Calculated properties

NiGeF4 [#31] by HSEsol => highest spin magnetic moment among all atomic sites 1.789 μ_B
MgPb2Zn3Te6 [P3m1] by SevenNet-l3i5 (machine-learned potential) => heat of formation -0.44 eV/atom
rutile VO2 [#136] by rMGGAC => spin polarisation of the electronic states near the Fermi level 100 %, highest spin magnetic moment among all atomic sites 1.117 μ_B
TaVAl6 [#65] by r2SCAN => unit-cell parameter a 5.364 angstrom, lattice parameter b 16.08 angstrom, cell parameter along the c axis 8.380 angstrom, volumetric mass density 5.429 g/cc, ⟨d_NN⟩ 2.661 angstrom, minimum first-shell distance around V 2.631 angstrom
ordered Ba0.5Sr0.5Co2O4 [#147] by PBEsol => highest spin magnetic moment among all atomic sites 2.041 μ_B
C14H10In2Cl4O4 [#2], with the lattice vectors of C14H10Al2Cl4O4 by HSE06+D3(BJ) => calculated band gap 4.20 eV
CrFe3N4 [#7] by PBEsol => mean Cr-site bond distance (CN = 4) 1.829 angstrom
MoClI3 [#186] by B1WC => calculated band gap 1.84 eV
calcite-type InBO3, uniaxial ε_[1-100] = +2%, ε_⊥ = 0 by GLLB-SC => m_h* (harmonic average over directions) 1.760 m_0
AuAlGeSe4 [#82] by r2SCAN => incompressibility 41 GPa
Sb2SeS2, nanosheet, biaxially strained in plane by +1.5% by PBEsol+D3(BJ) => electron affinity 4.48 eV
Ni5Au [#123] by WC => magnetic moment 0.47 Bohr magnetons per atom